ordered Sn₀.₅Ge₀.₅Sb₂Te₄ [P2/m, #10], 2D sheet, 1 layer by HSE06@PBE → calculated smallest direct gap 1.016 eV
Ga₃In₄P₆As [Cm, #8], Sn_P center (site 5 of 6), 1 in 12 by PBE+D3(BJ) → calculated widest gap near the Fermi level 0.293 eV, calculated gap between filled and empty levels 0.000 eV
TaNbC [P3m1], Cr substituting for Nb, 1 in 9 by GGA-PBEsol → substitution energy 1.26 eV
ordered Ta₀.₅Nb₀.₅C [P3m1, #156], Ti_Ta center (site 1 of 3), 1 in 12 by GGA-PBEsol → density of states within about 0.4 eV of the Fermi level 0.326 states/eV per atom
SrNi2As2 [I4/mmm], (100) surface, 8.3 Å film by GGA-PBE → work function 4.00 eV
rorisite (CaFCl) [P4/nmm] by GGA-PBE → calculated widest gap near the Fermi level 5.661 eV, calculated gap between filled and empty levels 5.661 eV
ordered AlAs₀.₅P₀.₅(11-20) slab [P3m1, #156], 3.9 Å film by HSE06@PBE → calculated band gap 2.88 eV
PdZrTe₄ [C2/m, #12] by GGA-PBE → calculated band gap 0.00 eV
PtSnSe₄ [P2/m, #10], 2D sheet, 1 layer by rVV10 → electron affinity 4.84 eV
NbTiO₄ [I-4m2, #119] by GGA-PBEsol → volume 12.1 Å³ per atom
CdO, (110)-cut slab, about 14 Å thick by SCAN → ionization energy 5.92 eV
NiPt₂CoSi₄ [Pm, #6], Pd_Ni center, 1 in 4 by GGA-PBE → lattice constant a 5.364 Å, lattice constant b 3.479 Å, lattice constant c 5.930 Å, mean distance from the doped site to its 10 nearest neighbours 2.622 Å, change in volume per atom 1.287 %
L12 NiFe₃(111) slab, 8.0 Å film by LDA (remark: doubtful: it includes the strain energy of another functional's geometry) → surface energy 3.01 J/m²
RuIr2 [P-3m1] by GGA-PBE → lattice constant a 2.719 Å, lattice constant c 6.686 Å, density 18.84 g/cm³, mean distance to the nearest neighbour 2.697 Å, shortest distance between two atoms 2.697 Å
InGaNAs [P3m1], neutral N vacancy, 36-atom cell by GGA-PBE → density of states within about 0.4 eV of the Fermi level 0.157 states/eV per atom
ordered MgS₀.₅Te₀.₂₅Se₀.₂₅ [Pm, #6] by GGA-PBEsol → volume 25.8 Å³ per atom
ordered MoSe₁.₂₅S₀.₇₅ [Cm, #8] by r2SCAN+D3(BJ) → lattice constant a 11.26 Å, lattice constant b 6.505 Å, lattice constant c 7.454 Å, density 6.190 g/cm³, mean distance to the nearest neighbour 2.452 Å, β of the conventional cell 120.7 °
Mo3ReS8 [Pmm2] by PBE+D3(BJ) → lattice constant a 3.134 Å, lattice constant b 12.05 Å, lattice constant c 5.450 Å
NbSi₃C₄ [R3m, #160], neutral V_Si center (site 1 of 3), 32-atom cell by r²SCAN (remark: doubtful: the average over energy may be far from the value at the Fermi level itself, and can even change the other way) → density of states within about 0.4 eV of the Fermi level 0.319 states/eV per atom
AlGaS₃ [C2/m, #12] by GGA-PBE → shortest distance between two atoms 2.282 Å
PbNCSCl [P21/m] by LDA (remark: doubtful) → hole mass (harmonic mean over directions) 0.951 m_e
Li3SbO4 [I4/mmm], (100) surface, 8.3 Å film by LDA → electron affinity 4.37 eV
Sc2AlInN4 [Cm], (010) surface, 7.8 Å film by r2SCAN+D3(BJ)-ATM → calculated band gap 0.74 eV
ordered MoS₁.₂₅Se₀.₇₅ [Pm, #6] by PBE+D3(BJ) → lattice constant a 5.531 Å, lattice constant b 3.195 Å, lattice constant c 12.33 Å